| Compound | Space group | Case | Functional | Computed largest energy gap near the Fermi level [eV] | Computed gap between the highest occupied and lowest unoccupied levels [eV] |
|---|---|---|---|---|---|
| In2B5N7 | Cm | Ga substituting for B (site 4 of 5), 1 in 15 | DFT-PBEsol | 0.616 | 0.616 |